ordered MnSe0.75S0.25 (space group P-43m) was studied in r²SCAN (remark: not the ground state), where its magnetic moment equals 2.50 μB per atom. Within PBEsol, AuScO2 (space group R-3m) (in the AgScO2 lattice) is found to have an electron effective mass of 0.59 electron masses.